First-principles data

When V3Al (Pm-3n, no. 223) is calculated with DFT-r2SCAN (remark: doubtful: the cell's symmetry or starting geometry may have kept it from a lower structure), the density of states within about 0.2 eV of the Fermi level is 1.823 states/eV per atom.
We ran MS-PBEl on Mg4Au3Ga (R-3m) and found that its density of states within about 0.2 eV of the Fermi level is 0.281 states/eV per atom.